| compound | space group | system | theory | result |
|---|---|---|---|---|
| pentamolybdenum trisilicide | C2/c, #15 | substitutional carbon impurity at the silicon site (next to 8 Mo and 2 Si), 1-in-12 replacement | HSE06 | density of states within about 0.4 eV of the Fermi level 0.503 states/eV per atom |
| Cu$_{5}$Rh$_{2}$ | P$\bar{1}$, #2 | neutral rhodium vacancy defect, supercell of 28 atoms | HSE06 | density of states within about 0.4 eV of the Fermi level 0.492 states/eV per atom |
| Zn$_{2}$YBaGe$_{2}$ | P6$_{3}$/mmc, #194 | neutral hydrogen in an interstitial position, supercell of 36 atoms | SG4 | density of states within about 0.4 eV of the Fermi level 0.463 states/eV per atom |
| PtSnSe$_{4}$ | P$\bar{3}$m1, #164 | substitutional iodine impurity at the selenium site (site 4 of 4), 1-in-24 replacement | HISS | density of states within about 0.4 eV of the Fermi level 0.164 states/eV per atom |
| Ti$_{3}$Si$_{2}$Ge$_{4}$ | C2, #5 | - | PBEsol | density of states within about 0.4 eV of the Fermi level 0.436 states/eV per atom; energy of mixing from TiSi2 and TiGe2 in the P6222 structure 17.76 meV/atom |
| W2Mo5CrN8 | P3m1 | - | rMGGAC | density of states within about 0.4 eV of the Fermi level 0.444 states/eV per atom |
| Pt$_{3}$V$_{2}$ | I4/mmm, #139 | - | r2SCAN | density of states within about 0.4 eV of the Fermi level 0.755 states/eV per atom |
| Ru4Zn2GaGe | P4/mmm | Al substituting for Ge, 1 in 4 | HISS | density of states within about 0.4 eV of the Fermi level 0.754 states/eV per atom |